Simulation summary

Task: estimate the DFT-LDA result for In2S2Se quintuple layer of α-In2Se3 type (S-In-Se-In-S from the top) (in a form with sixfold metals and the middle anion centred (AbCaB), on its own relaxed lattice) (remark: not checked against measurements).
Answer: energy relative to the polar form -105.48 meV per 5-atom cell